Task: estimate the SevenNet-l3i5 (machine-learned potential) result for Pb5S4Se2Zn (C2/m, #12) (remark: without LO-TO splitting).
Answer: top zone-centre optical mode 254 cm^-1

Q: What does PBEsol+U+D3(BJ) give for O2SnZn (P4mm, #99) (at 2 GPa) (remark: without LO-TO splitting)?
A: The top zone-centre optical mode is 541 cm^-1.

Task: estimate the PET-OMAD-S (machine-learned potential) result for Be5CdSe6 (P3m1, #156) (remark: without LO-TO splitting).
Answer: top zone-centre optical mode 561 cm^-1

Q: What does PET-OMAD-S (machine-learned potential) give for Hg3SeTe2 (P3m1, #156) (constrained to the Cd3SeTe2 lattice) (remark: without LO-TO splitting)?
A: The top zone-centre optical mode is 163 cm^-1.